Calculations on SrThCl6 (space group R-3) (under +1.5% shear between [11-20] and [0001]) with RS-DDH (remark: doubtful: the k-points may have missed a band edge, or a crossing of bands) yield a computed lowest direct band-gap energy E_dir of 8.287 eV. With TASK, we obtain for Mg2CdZnTe4 (space group Pmm2) (under +2.25% shear between [010] and [100]) a computed lowest direct band-gap energy E_dir of 2.889 eV. Calculations on rhombohedral C3S (space group R3m) with HSE yield a computed lowest direct band-gap energy E_dir of 4.822 eV. Calculations on ordered Ga0.5Al0.5N (space group P2/m) with r²SCAN yield a computed lowest direct band-gap energy E_dir of 3.158 eV. In the lab, unstrained GaS (hexagonal layered, P63/mmc) shows a smallest direct gap of 3.1 eV. With DFT-LDA, we obtain for beta-gallium monosulfide (space group P6_3/mmc) (under +1.2% shear between [1-100] and [0001]) a computed lowest direct band-gap energy E_dir of 1.534 eV. Calculations on TeSe2 (space group C2/m) with optPBE-vdW yield a computed lowest direct band-gap energy E_dir of 0.574 eV. Calculations on ordered Sc0.6Al0.4N (space group R-3m) (+3% biaxial strain in (0001), no Poisson relaxation) with r²SCAN yield a computed lowest direct band-gap energy E_dir of 2.135 eV. Calculations on MgHgS2 (space group R-3m) (-0.5% biaxial strain in the (0001) plane) with WC yield a computed lowest direct band-gap energy E_dir of 1.884 eV. Calculations on Ga2B4N3P3 (space group C222) with TM yield a computed lowest direct band-gap energy E_dir of 0.465 eV. With HISS, we obtain for CdPtSn2O6 (space group Cmmm) (at 6 GPa) (remark: doubtful) a computed lowest direct band-gap energy E_dir of 2.784 eV. With HSE, we obtain for Mg2CdO3 (space group P-6m2) a computed lowest direct band-gap energy E_dir of 2.621 eV. With HSE, we obtain for MgHg2Te3 (space group Imm2) a computed lowest direct band-gap energy E_dir of 0.942 eV. Calculations on ordered Si1.5Ge1.5N4 (space group R-3m) (keeping the Zr3Si3N8 lattice) with HISS+SOC yield a computed lowest direct band-gap energy E_dir of 3.080 eV. With WC, we obtain for ordered Sc0.6Ga0.4N (space group C2/m) a computed lowest direct band-gap energy E_dir of 1.451 eV. With r²SCAN+D4, we obtain for ordered Cd0.5Hg0.5S (space group I-42d) (+1.5% biaxial strain parallel to (100)) a computed lowest direct band-gap energy E_dir of 0.554 eV. With evGW0@r²SCAN, we obtain for Ag2In2SeS3 (space group C2) (+0.5% biaxial strain parallel to (001)) a computed lowest direct band-gap energy E_dir of 1.173 eV.